crystal	space group	system	method	remark	electron effective mass m* [mₑ]
monoclinic Al5GaIn2S4Se4	No. 8	-	DFT (LDA)	doubtful	0.50
monoclinic ordered Sc2Te0.5Se2.5	No. 5	-	DFT (r2SCAN)	doubtful	1.23
monoclinic BiLa3O3	No. 12	-	DFT-PBEsol	-	0.79
cubic As2Ba4Se	No. 227	-	hybrid DFT (HSE06)	-	0.40
cubic Po3SSr4	No. 221	-	DFT-PBEsol	-	0.33
K2LaBiSe4	P2/m	-	LAK	doubtful	0.39
triclinic AsGa3In3NP4	No. 1	-	DFT-PBEsol	doubtful: the gap is so narrow that the bands may be inverted	0.04
tetragonal MgSe4SiTl2	No. 121	-	DFT (LDA)	doubtful: the gap is so narrow that the bands may be inverted	0.26
trigonal H2O6P2Zr	No. 147	-	r²SCAN+D3(BJ)	-	1.16
orthorhombic BrN3Pb	No. 62	-	DFT-PBEsol	-	0.61
rhombohedral Br6Ga2Ra	No. 146	two-dimensional crystal, number of layers: 4	mTASK	doubtful	3.40
orthorhombic S4SnTe	No. 31	two-dimensional crystal, 1L	rVV10	-	0.46
monoclinic S7SeSn3Zr	No. 6	-	HISS	-	0.49
cubic BaHf2O6Pb	No. 225	-	MS1	-	0.37
orthorhombic Cs2KLi3O12Se3	No. 44	-	hybrid DFT (HSE06)	-	0.58
rhombohedral At2Cd	No. 166	-	PBEsol+D3	-	0.12
Lu2Cu2SrPbSe6	Amm2	-	MVS	-	0.59
monoclinic ordered BaAs1.5P1.5	No. 8	-	DFT-PBEsol	doubtful: the gap is so narrow that the bands may be inverted	0.32
monoclinic PtS3Se7Sn4	No. 8	two-dimensional crystal, number of layers: 2	hybrid DFT (HSE06)	doubtful	0.59
monoclinic As3GaIn4P2	No. 5	-	r²SCAN+D3(BJ)-ATM	-	0.05
triclinic Cd4Mg2Se3Te3	No. 1	-	hybrid DFT (HSE06)	-	0.14
tetragonal CsHgKTe	No. 93	-	DFT-PBEsol	-	0.49
trigonal IO6RhSr	No. 149	-	r²SCAN+rVV10	-	0.92
WMoSe2Te2	Cm	-	optB88-vdW	-	0.56